DFT results

Q: What does DFT-r2SCAN give for Ag3SbTe4 [I-42m, #121]?
A: The mean atomic volume is 33.2 Å3/atom.

Q: What does Boltzmann equation in r2SCAN give for LaRh3O6 [Cmmm]?
A: The off-diagonal fraction κOD/κL at 300 K (BTE, r2SCAN) is 1.47 % and the r2SCAN average phonon linewidth-to-frequency ratio at 300 K is 1.3 %.

Q: What does DFT-r2SCAN give for InPtRb3 [P-6m2, #187]?
A: The maximum local moment m_max is 0.02 Bohr magnetons, the saturation magnetic polarisation Js is 0.01 T and the absolute spin polarisation at the Fermi level is 4 %.

Q: What does DFT-r2SCAN give for antiperovskite Sc3InN [Pm-3m]?
A: The resistivity ρ at 300 K is 21.5 uOhm cm.

Q: What does DFT-r2SCAN give for Al4Sc2C5 [R-3m, #166] (remark: the magnetic order is undecided)?
A: The maximum local moment m_max is 0.20 Bohr magnetons, the saturation magnetic polarisation Js is 0.04 T, the absolute spin polarisation at the Fermi level is 0.00 % and the magnetic energy difference ΔE = E_other − EFM (lowest-energy other order) is 2 meV per magnetic atom.

Task: estimate the DFT-r2SCAN result for AlGa2P3 [P63mc, #186].
Answer: incompressibility 88 GPa

Q: What does r2SCAN+D3 give for Be2LiNOF6 [P3121, #152]?
A: The mean atomic volume is 12.0 Å3/atom.

Q: What does DFT-r2SCAN give for GaPtTi [P63/mmc, #194]?
A: The formation enthalpy is -0.89 eV/atom.

Task: estimate the r2SCAN+rVV10 result for Bi17As2 [R3m, #160].
Answer: formation enthalpy 0.01 eV/atom

Task: estimate the DFT-r2SCAN result for ZnBeC [F-43m, #216].
Answer: calculated bandgap energy 1.28 eV

Q: What does DFT-r2SCAN give for Sn2In8O15 [C2/c, #15]?
A: The calculated density is 7.14 g/cm3, the formation energy with respect to competing phases is 87 meV/atom, the atomization energy per atom is 4.46 eV/atom and the N(EF) is 0.07 per eV per atom.

Q: What does G0W0 with spin-orbit coupling give for InCd6Sb4I3 [I-4m2, #119]?
A: The calculated bandgap energy is 0.95 eV.

Task: estimate the DFT-r2SCAN result for SnCaNaCl3F2 [Cm, #8].
Answer: mean atomic volume 25.5 Å3/atom

Task: estimate the DFT-r2SCAN result for Al3Co [P63/mmc, #194].
Answer: formation enthalpy -0.37 eV/atom
In the lab, Al3Co (phase not stated) shows a formation enthalpy of -36.4 kcal/mol (298 K).

Task: estimate the r2SCAN+rVV10 result for Mo2BaO6 [Fm-3m, #225].
Answer: G 125 GPa and tensile modulus 315 GPa

Task: estimate the linear response in r2SCAN result for Zr4MoTc7 [P-3m1] (spin-orbit: if heavy).
Answer: r2SCAN electron-phonon coupling constant λ including any spin-orbit correction 1.36